Calculated properties

r2SCAN predicts that germanium in Fd-3m (in shear on (111) along [11-2], other stresses relaxed) has a shortest Ge-Ge distance (among the unstrained crystal's neighbours, at the highest stress) of 2.45 Å and a longest Ge-Ge distance (among the unstrained crystal's neighbours, at the highest stress) of 2.53 Å.